DFT results

rev-vdW-DF2 predicts that NMe2Pr adsorbed on bare Cu(111) (coverage 1.14 per nm², intact) has a shortest bond from adsorbate N to surface Cu of 2.28 Å.